| Compound | Space group | Functional | Result |
|---|---|---|---|
| K2TeI2Br2 | Fmmm | PET-MAD-S 1.6 (machine-learned potential) | transverse elastic wave velocity in the polycrystal 1.181 km/s; Debye temperature (elastic) 115.4 K |
| SrSnS2 | Pmn21 | GGA-PBEsol | CBM effective mass 0.23 m0 |